DFT results

At the PBE+D3(BJ) level, a neutral vacancy on the S sublattice (V_{S}) in NbSSe₃Ta (space group P3m1) (24-atom cell, μ_i = μ_i(pure element)) shows a formation energy of 3.1 eV.
According to PET-OMat-S (machine-learned potential), a neutral Te-on-Se antisite (Te_{Se}) in Cr₂SeTe (space group P3̄m1) (32-atom cell, μ_i = μ_i(pure element)) has a formation energy of 0.4 eV.
At the RPBE level, neutral C at an interstitial site (Cᵢ) in Al₃Cu₂ (space group P3̄m1) (Al-rich limit, 30-atom supercell) (remark: doubtful: it includes the strain energy of another functional's geometry) shows a formation energy of 2.2 eV.
At the GGA-PBEsol level, a neutral Hf vacancy in Hf3Ru3BiAs2 (space group P3) (27-atom cell, from the pure elements) shows a formation energy of 1.0 eV.